First-principles data

rhombohedral NiSnBi (11-20) surface (space group R-3m), t_film = 8.5 Å / r2SCAN / electron work function: 4.42 eV
hexagonal Ca2Mg6Y (space group P6/mmm) / PBEsol / Voigt–Reuss–Hill shear modulus: 17.39 GPa / Hill Young's modulus E_H: 44.05 GPa / elastic constant C11: 70.61 GPa / elastic constant C12: 21.82 GPa / elastic constant C13: 14.56 GPa / elastic constant C33: 47.13 GPa
Ta2CS2, V substituting for Ta in a sheet, 1 in 14 / r2SCAN (remark: doubtful) / electron work function: 5.55 eV
monoclinic ScCu5Ga7 (space group C2) / LDA / average DOS within approximately ±0.4 eV of the Fermi level: 0.272 states/eV per atom
tetragonal SrRhNiSb2 (100) surface (space group P4/nmm), t_film = 8.9 Å / PBEsol / surface energy per unit area: 0.86 J m⁻²
tetragonal PdCu2 (space group I4/mmm), neutral copper-site vacancy, calculated in a cell of 27 atoms / r2SCAN+SOC / average DOS within approximately ±0.4 eV of the Fermi level: 0.330 states/eV per atom
Mn2Ge (space group P-62m), (10-10) surface, 16.7 Å film / r2SCAN / electron work function: 4.16 eV
tetragonal CdZnSn2As4 (space group I-4), neutral tin-on-arsenic antisite, calculated in a cell of 40 atoms / r2SCAN (remark: doubtful) / net μ_spin per cell: 0.270 μB / largest on-site spin moment: 0.048 μB
tetragonal Pb2Sn2SSe3 (110) surface (space group P4mm), t_film = 11.9 Å / HSE06 / conduction band minimum below the vacuum level: 3.23 eV
Mn2As2O7 (space group C2/m), (110) surface, 5.2 Å film / PBEsol+SOC (remark: not the ground state) / net magnetization: 0.91 μB/atom
hexagonal InGaSeTe (space group P63mc), two-dimensional crystal, number of layers: 1 / r2SCAN+rVV10 (remark: doubtful) / conduction band minimum below the vacuum level: 3.98 eV
Sc5GeS5, film, in (100) orientation,, film thickness ~11 Å, plane indexed on the ordered lattice, In replacing the outermost Sc atoms / LDA / calculated VBM–CBM gap: 0.00 eV
triclinic Au5In6Sb4 (space group P1), neutral indium-on-gold antisite (site 4 of 5), 30-atom simulation cell, with respect to the elemental phases / PET-OMat-S (machine-learned potential) / ΔE_f: 0.85 eV
monoclinic CsKPb2Bi2 (space group Cm), tin dopant on a bismuth site, 1 out of 12 / r2SCAN / ΔE_sub: 0.50 eV
monoclinic NbTi2Sn2S10 (space group C2/m) / rVV10 / compression modulus: 38 GPa
tetragonal Pt5Au (110) surface (space group P4/mmm), t_film = 5.9 Å / r2SCAN+SOC (remark: doubtful) / average DOS within approximately ±0.2 eV of the Fermi level: 1.378 states/eV per atom
Ni4Cu3In3 (space group P-3m1) / SCAN / average DOS within approximately ±0.4 eV of the Fermi level: 0.560 states/eV per atom
tetragonal W3MoCu2Al10 (space group P4/mmm) / optB88-vdW / average DOS within approximately ±0.4 eV of the Fermi level: 0.179 states/eV per atom
hexagonal CaCo6Sb4 (space group P-6m2), neutral cobalt-site vacancy (10-fold site), calculated in a cell of 33 atoms / r2SCAN+rVV10 / average DOS within approximately ±0.4 eV of the Fermi level: 0.579 states/eV per atom / degree of spin polarisation around E_F: -26.02 % / net μ_spin per cell: 17.77 μB / largest on-site spin moment: 1.386 μB
rhombohedral Cr2GaC (chromium gallium carbide) (space group R-3m), (11-20) surface plane, t_film = 8.5 Å / HSE12 (remark: doubtful) / electron work function: 4.02 eV
trigonal In2Al4P5As (space group P3m1), neutral aluminum-site vacancy (site 3 of 4), 48-atom simulation cell, with respect to the elemental phases / r2SCAN+D3(BJ) / ΔE_f: 5.01 eV
MgNiN (space group P4/mmm) / LDA (remark: doubtful) / net magnetization: 0.00 μB/atom
trigonal Ta2WN3 (space group P3), neutral tantalum-site vacancy (6-fold site), 36-atom simulation cell, with respect to the elemental phases / PET-OMat-S (machine-learned potential) / ΔE_f: 1.54 eV
orthorhombic KAgO2 (space group Pmmm), neutral silver-site vacancy, 32-atom simulation cell, with respect to the elemental phases / r2SCAN+D3(BJ)-ATM / ΔE_f: 4.18 eV